Simulation summary

Within r2SCAN+rVV10, amorphous C50H50 at 1.738 g/cm³ (remark: a learned potential made the glass; this method failed its lab check; its conductivities tend to be low) is found to have a Allen-Feldman thermal conductivity (100 K) of 0.358 W/(m K), a Allen-Feldman thermal conductivity (150 K) of 0.536 W/(m K), a Allen-Feldman thermal conductivity (200 K) of 0.676 W/(m K), a Allen-Feldman thermal conductivity (250 K) of 0.788 W/(m K), a Allen-Feldman thermal conductivity (400 K) of 1.01 W/(m K) and a Allen-Feldman thermal conductivity (500 K) of 1.11 W/(m K).
Within r2SCAN+rVV10, amorphous Zr64Al17Hf14La5 oxynitride with 38% N (remark: a learned potential made the glass; this method failed its lab check; its conductivities tend to be low) is found to have a Allen-Feldman thermal conductivity (600 K) of 1.05 W/(m K).
amorphous Al75Hf25 oxynitride with 12% N was studied in r2SCAN+rVV10 (remark: a learned potential made the glass; this method failed its lab check; its conductivities tend to be low), where its Allen-Feldman thermal conductivity (600 K) equals 1.30 W/(m K).
amorphous Si25Se60Te15 was studied in r2SCAN+rVV10 (remark: a learned potential made the glass; this method failed its lab check; its conductivities tend to be low), where its Allen-Feldman thermal conductivity (600 K) equals 0.140 W/(m K).